formula, symmetry, system, method, calculated band gap [eV]
Nb4Ga3, P6/mmm, +0.5% uniaxial strain along [1-100], PBEsol, 0.00
Ba2Cu2Cd2Te5, C2/m, -, PBEsol, 0.69
LuSc2ZnN, P4/mmm, -, PBEsol+U+D3(BJ), 0.00
CsScO2, R-3m, -, HSE06, 3.63
Ca2TiGeO6, I4/m, -, r²SCANh, 4.37
Ce2Se2BrCl, P-4m2, uniaxial [001] strain of -2%, PBEsol, 0.00
GeCl2Br2, C2/c, at 6 GPa, PBEsol+D3, 2.29
Sc3Se2S2, C2/m, -, r2SCAN, 0.00